First-principles data

r2SCAN+D3(BJ) gives a sheet of TaMoSe4 (Pm) (2 layers) a work function of 5.64 eV. vdW-DF-cx gives Pb8Se5STe2 (#22) (remark: doubtful) a hole mass (harmonic mean over directions) of 0.116 m_e. HISS predicts that a (001) slab of K2NiF4-type Ca2SiO4 (slab thickness = 17.4 Å) has an electron affinity of 0.63 eV. r2SCAN+SOC gives a neutral Ir vacancy in YIrAsO (P4/nmm) (32-atom cell, from the pure elements) (remark: doubtful: it includes the strain energy of another functional's geometry) a formation energy of 0.10 eV. DFT (PBEsol) gives a (001) slab of Sc3As2S (#71) (slab thickness = 11.3 Å) a surface energy of 1.54 J/m2. hybrid DFT (HSE06) predicts that the (110) surface of Ta2VW3 (P4/mmm) (8.9 Å film) has a density of states within about 0.2 eV of the Fermi level of 0.705 states/eV per atom. DFT (r2SCAN) gives a (11-20) slab of Zr2PtPdGa2 (#187) (slab thickness = 4.5 Å) a density of states within about 0.2 eV of the Fermi level of 0.949 states/eV per atom. OFR2 gives BaMgAuAg (#160) a density of states within about 0.2 eV of the Fermi level of 0.520 states/eV per atom and a mean Fermi velocity of 5.960 10⁵ m/s. DFT (PBEsol) gives substitutional Au on the Rh site (Au(Rh)) in NbRhSi (#62) (1 of 8 replaced) a substitution energy of 1.60 eV. EV93 predicts that a (11-20) slab of V4AuAlC2 (#187) (slab thickness = 5.8 Å) has a computed band gap of 0.00 eV. hybrid DFT (HSE06) predicts that substitutional Pd on the Au site (Pd(Au)) in Mg2AuAg (#225) (1 of 16 replaced) (remark: doubtful) has a density of states within about 0.4 eV of the Fermi level of 0.235 states/eV per atom. r2SCAN+D3(BJ)-ATM predicts that a neutral H interstitial in Y2LuAlO6 (R-3) (30-atom cell, from the pure elements) has a formation energy of 2.97 eV. hybrid DFT (HSE06) gives a (11-20) slab of BaZn (#194) (slab thickness = 11.5 Å) (remark: doubtful: it includes the strain energy of another functional's geometry) a surface energy of 0.48 J/m2. DFT-LDA gives a nanosheet of MnPt2Se6 (#12) (layer count 1) a net magnetic moment of 0.33 μB/atom. hybrid DFT (HSE06) gives a (010) slab of LaYPt2 (#38) (slab thickness = 7.6 Å) (remark: doubtful: it includes the strain energy of another functional's geometry) a surface energy of 1.17 J/m2. DFT (PBEsol) gives TaCuZn2 (P4/mmm) a computed band gap of 0.00 eV.